Simulation summary

## InGaZnO4 quenched into the amorphous state at 270 K ps⁻¹, Zn atom (bonded to 4 O; 2.89 Å from the defect) at interstitial H (charge -1; as a hydroxyl; nearest metals Ga at 2.2 Å, In at 2.6 Å, In at 2.6 Å, Zn at 2.9 Å and In at 3.4 Å)
HSE06 on r2SCAN geometries results
remark: such values missed their lab check; a learned potential made the glass; it may ionize in a larger cell; metals trap two of the electrons, and in HSE06 such forms are almost never as stable as charge +1
quadrupole coupling C_Q of ⁶⁷Zn: -13.1 MHz

## a-In-Zn-O (cation ratio In:Zn = 1:3), Zn atom (bonded to 4 O; 3.08 Å from the defect) at an O vacancy holding one H (charge -1; as H on metal; the missing O was bonded to 1 In and 3 Zn; nearest metals Zn at 1.5 Å, Zn at 1.8 Å, In at 2.0 Å, Zn at 2.5 Å and Zn at 3.1 Å)
DFT-r2SCAN results
remark: such values missed their lab check; a learned potential made the glass; it may ionize in a larger cell; metals trap two of the electrons, and in HSE06 such forms are almost never as stable as charge +1
quadrupole coupling C_Q of ⁶⁷Zn: 15.5 MHz
field-gradient asymmetry η: 0.69